Crystal & Symmetry & System & Theory & Result \\
\hline
Co$_{7}$Cu & C2/m & - & AM05 & magnetization M 1.4 μB/atom \\
Co$_{4}$Fe$_{5}$Pd & P4/mmm & +1% biaxial strain in the (001) plane & GGA-PBEsol & unit-cell edge length a 2.781 angstrom; c-axis lattice parameter 14.88 angstrom; density 8.967 g/cc; ⟨d$_{NN}$⟩ 2.443 angstrom; shortest Pd nearest-neighbour distance 2.645 angstrom; maximum first-shell Pd–neighbour separation r$_{max}$ 2.781 angstrom \\
Co5Pd2 & C2/m & +3% biaxial strain in the (100) plane & LDA & average DOS within approximately ±0.2 eV of the Fermi level 1.120 states/eV per atom; spin polarization near E$_{F}$ -71.14 %; largest local magnetic moment (spin contribution) 1.783 μ_B \\
ZnGeSn2N4 & I-4 & -0.8% biaxial strain in the (001) plane & GGA-PBEsol & unit-cell edge length a 4.918 angstrom; c-axis lattice parameter 9.226 angstrom; density 6.422 g/cc; ⟨d$_{NN}$⟩ 1.991 angstrom; shortest Sn nearest-neighbour distance 2.109 angstrom; maximum first-shell Sn–neighbour separation r$_{max}$ 2.308 angstrom \\